1. o-hafnium dioxide in Pca21, No. 29, substitutional Ti impurity at the Hf site adjacent to a substitutional Sc impurity at the Hf site, charge 0, spin 1/2, about C1 symmetry, nucleus: Hf with 7 O at 2.03 to 2.26 Å, 4.65 Å from the atom with the most spin: PBEsol on HSE06 geometries (remark: hardly checked against measurements for such a metal; a lower, rearranged state exists; the electron may be partly the host's own; the isotropic part lacks core polarization) A_iso(¹⁷⁷Hf) 1.79 MHz, ¹⁷⁷Hf anisotropic hyperfine parameter b (A∥ = a + 2b) 1.19 MHz